Computed values

Within r²SCAN+rVV10, calcium and zirconium co-doped AlN, hexagonal BN-like polymorph with planarity enforced, 16.7% and 16.7% of cation sites respectively (epitaxially strained to the (0001) plane of the wurtzite phase at -2% biaxial strain, single Al<sub>32</sub>Ca<sub>8</sub>Zr<sub>8</sub>N<sub>48</sub> SQS) (remark: not checked against measurements) is found to have a unit-cell parameter a of 3.240 angstrom and a cell length c of 4.861 angstrom. cyclo[C(CHCH2)CCCHCH] adsorbed on Al-terminated NiAl(100) was studied in optB88-vdW//rev-vdW-DF2 (remark: the same calculation in rev-vdW-DF2 missed its lab check), where its formation energy w.r.t. CH<sub>4</sub>(g) + H<sub>2</sub>(g) equals 6.24 eV. Within r²SCAN+rVV10, the reaction S-S + NH3 → S-NH2 + H-S of one molecule with one S-S bond in amorphous GeS2 (at one 2.06 Å bond picked as typical, with the attacked S bonded to 1 S and 1 Ge, and the leaving S to 1 S and 1 Ge at an angle of 94° to the bond, at the transition state) (remark: a learned potential made the glass; the highest of 2 saddles) is found to have a net atomic charge on the attacked S (Bader) of 0.04 e, a partial charge (Bader) on the leaving S of -0.77 e, a Bader charge on the N atom of the molecule of -1.17 e and a Bader effective charge of the H atom that undergoes transfer of 0.50 e. An In atom (with a share of the trapped electrons; neighbours O at 2.07, 2.09, 2.18 and 2.40 Å; nearest metal In at 2.66 Å; 2.68 Å from the defect) at interstitial H (charge -1; as a hydroxyl; nearest metals Ga at 2.3 Å, Ga at 2.6 Å, In at 2.6 Å, Ga at 2.6 Å and In at 2.7 Å) in amorphous InGaO_x (In/Ga = 1/1) was studied in r²SCAN (remark: not checked against measurements; a learned potential made the glass; metals trap two of the electrons, and in HSE06 such forms are almost never as stable as charge +1; includes a lasting rearrangement of the glass; without the cell's charged background, about 0.2 eV higher per unit of positive charge; with the core hole its sign may differ), where its initial-state contribution to the In 1s binding energy shift from the average over In atoms in the defect-free film equals -0.02 eV and its In 1s BE shift (initial state only, same atom, defective minus pristine) equals 0.00 eV. Within r²SCAN, an O atom (bonded to 4 Zn; 1.81 Å from the defect) at an O vacancy (charge +2; the missing O was bonded to 4 Zn; nearest metals Zn at 1.6 Å, Zn at 1.9 Å, Zn at 2.2 Å, Zn at 2.5 Å and Zn at 3.1 Å) in amorphous GaZnO_x (Ga/Zn = 1/5) (remark: not checked against measurements; a learned potential made the glass; includes a lasting rearrangement of the glass; without the cell's charged background, about 0.2 eV higher per unit of positive charge; with the core hole its sign may differ) is found to have an initial-state contribution to the O 1s binding energy shift from the average over O atoms in the defect-free film of 0.06 eV and an O 1s BE shift (initial state only, same atom, defective minus pristine) of -0.18 eV. Within r²SCAN+rVV10, the etch step (*Ge)(*GeH)GeCl2 + HCl(g) → (*Ge)GeCl3 + *GeH2 (HCl breaking the Ge-Ge chain bond; once the site has reacted with 1 HCl) on H/Ge(110) at a coverage of one H on every top-layer Ge atom (1.36 nm² surface cell) (remark: other bonds change too; the saddle covers only a later part of the step) is found to have a Ge-Cl distance at the transition state (a bond that the reaction forms) of 2.60 Å, a Ge-H distance at the transition state (a bond that the reaction forms) of 1.97 Å, a chlorine–hydrogen separation in the transition state for the bond that breaks of 1.42 angstrom and a TS bond distance of the Ge–Ge bond cleaved in the reaction of 4.44 angstrom. Mn on Ga's site next to Sn on Ga's site in wurtzite GaN (P63mc) (charge +1, spin 2, about C1 symmetry, nucleus: Ga with 4 N at 1.94 to 1.95 Å, 3.18 Å from the atom with the most spin) was studied in HSE06 (remark: the sign means little, as η is near 1), where its ⁶⁹Ga quadrupolar coupling constant C<sub>Q</sub> equals -4.43 MHz and its EFG asymmetry parameter η equals 0.93. Within G0W0@ωB97X-D3(BJ)//ωB97X-D3(BJ), gaseous Hdmap (name: 1-dimethylamino-2-propanol) is found to have a binding energy of occupied level 7, counted from the highest, with levels of like energy grouped of 13.7 eV, a binding energy of occupied level 8, counted from the highest, with levels of like energy grouped of 14.2 eV, a binding energy of occupied level 9, counted from the highest, with levels of like energy grouped of 14.4 eV, a binding energy of occupied level 10, counted from the highest, with levels of like energy grouped of 15.0 eV, a binding energy of occupied level 11, counted from the highest, with levels of like energy grouped of 15.7 eV and a binding energy of occupied level 12, counted from the highest, with levels of like energy grouped of 16.5 eV. polar orthorhombic (Pca21) Hf0.5Zr0.5O2 with Ca on 6.25% of the cation sites and Ta on 12.5% of the cation sites (stress-free, one quasi-random Hf13Zr13Ta4Ca2O64 cell, uniform polarization reversal with the polar and spacer layers swapping roles) was studied in r²SCAN+rVV10, where its average anion displacement relative to the cations equals 0.569 angstrom and its path-averaged Z* per anion equals -1.96 e. Within PBEsol on HSE06 geometries, a Sc-for-Si substitution next to a C self-interstitial in 4H-SiC (4H polytype, charge 0, spin 1/2, on the quasi-cubic site of Si, about Cs symmetry, nucleus: C with 1 C at 1.29 Å, 1 Si at 1.75 Å and 1 Sc at 2.18 Å, part of the defect, 1.29 Å from the atom with the most spin) is found to have an isotropic ¹³C hyperfine coupling constant of 23.1 MHz, a dipolar part of the ¹³C hyperfine interaction, (A∥ − A<sub>iso</sub>)/2 of 20.2 MHz and a spin density integrated over the atom's Voronoi cell of 0.217 electrons. Within r²SCAN+rVV10, AlMe2(OiPr) adsorbed on hydroxylated monoclinic HfO2(001), with 7.6 bridging OH per nm² (adsorbed without dissociation, 0.95/nm²) (remark: not checked against measurements; counts from the monomer, though the vapour can be largely dimers) is found to have an adsorption energy E<sub>ads</sub> (negative = exothermic) of -2.84 eV. Within HSE06, interstitial H near the interface of pseudomorphic Al0.5Ga0.5N on GaN(0001) (2.4 Å into the Al0.5Ga0.5N from interface 1, the Ga face, (0001), of GaN against Al0.5Ga0.5N, bonded to 1 N at charge +1, bonded to 1 Al + 2 Ga at charge -1) (remark: one site in one model; a metastable level; this method missed its lab check) is found to have a vertical charge transition level above the GaN VBM (charge 0 → -1) of 3.08 eV, an E<sub>relax</sub> after vertical transition (0 → -1) of 1.22 eV, a vertical charge transition level above the GaN VBM (charge -1 → 0) of 0.87 eV, an E<sub>relax</sub> after vertical transition (-1 → 0) of 0.99 eV and a mass-weighted displacement ΔQ between charge states 0 and -1 of 2.0 amu^½ Å. Nb<sub>3</sub>B<sub>4</sub> (#71) was studied in RPBE (remark: not checked against measurements), where its S<sub>F</sub>, summed over both spins equals 29.0 Å⁻², its average Fermi velocity equals 6.80 ×10⁵ m/s and its DOS at E<sub>F</sub> equals 0.303 states/(eV atom). Within PBEsol at r²SCAN's lattice, Be on In's site next to N on P's site in zinc-blende InP (F-43m) (charge +2, Cs symmetry, local vibrational mode: the 2nd highest of 9 found about its light atoms) is found to have a harmonic frequency calculated in the 64-atom host supercell with one k-point of 784 cm⁻¹. a Si dangling bond (backed by three Si) near the interface of SiO2 on Si0.75Ge0.25(001) strained to Si (0.8 Å into the Si0.75Ge0.25 from interface 2, total charge 0, reaction: Si-F → bare Si + F in a nearby bond) was studied in HISS (remark: one path at one site in one model; the bonds that change differ from those named; the products have a lower arrangement; not checked against measurements), where its reverse activation energy equals 0.18 eV and its ΔE<sub>rxn</sub> equals 2.61 eV. A N-for-O substitution next to a vacancy on the O sublattice in alpha-Al<sub>2</sub>O<sub>3</sub> (total spin moment of 0 μB in the +1 charge state and 1 μB in the 0 charge state) was studied in r²SCAN (remark: such values missed their lab check), where its full width at half maximum of the emission band at 0 K for electron capture at charge +1 equals 0.74 eV and its FWHM at 0 K of the luminescence from hole capture by a centre of charge 0 equals 0.72 eV.